Simulation summary

DFT-PBEsol predicts that the arsenopyrite-type cobalt diantimonide (001) surface (5.8-Å-thick slab) has a ⟨dNN⟩ of 2.427 Å, a separation of the film's two opposite outermost atomic planes of 3.429 Å and a minimum atomic pair distance r_min of 2.402 Å.
PBE+D3(BJ) predicts that BCu2GaSe4 [I-4] has a volume of 19.4 Å3/atom.